Calculated properties

With harmonic transition-state theory on r2SCAN+rVV10//rev-vdW-DF2, we obtain for cleavage of chlorine from surface-bound SiClF2, with SiF2 and Cl both staying adsorbed, on tetragonal MoSi2(112) terminated by silicon (remark: the same calculation in rev-vdW-DF2 missed its lab check on barriers; the saddle has no imaginary mode on a rigid slab) a log10 k_fwd (s⁻¹) at 200 °C of 9.4, a log10 k_fwd (s⁻¹) at 300 °C of 9.9, a log10 k_fwd (s⁻¹) at 400 °C of 10.2 and a log10 of the backward rate constant in site⁻¹ s⁻¹ at 300 °C and unit coverages of 8.1. With RPBE on r2SCAN+rVV10 geometries, we obtain for tetragonal (P4mm) BaTiO3(001) sandwiched between SrO-terminated SrRuO3(001) electrodes under short-circuit conditions (13 cation planes thick, ending in TiO2, cubic perovskite SrRuO3 strained to fit the film, abrupt single-domain model) (remark: the same calculation in HSE06 missed its lab check) a conduction-band offset from the electrode Fermi level (P away from the interface) of 0.82 eV, a Φ_n (P pointing toward the interface) of 0.32 eV, a hole barrier height for polarization directed away from the interface of 1.06 eV and a hole injection barrier at the electrode to which the polarization points of 1.56 eV.